{"compound": "additional copper atom in the amorphous MoN matrix", "system": "relaxed from the largest voids, site-averaged", "method": "PBEsol on r2SCAN geometries", "remark": "not checked against measurements; a learned potential made the glass", "insertion energy relative to bulk Cu [eV]": 0.71}
{"compound": "porous OSG (SiCOH) with CH3/Si = 2/3 (Si27C18O45H54 cell)", "system": "one Xe atom, lowest-energy site in one cell, centered 3.01 Å from the nearest atom of the pristine glass, shortest contact Xe–H 3.25 Å", "method": "r2SCAN on r2SCAN+rVV10 geometries", "remark": "not checked against measurements; the glass is a bond-switching model", "insertion energy (from the gas phase, negative when bound) [eV]": -0.04}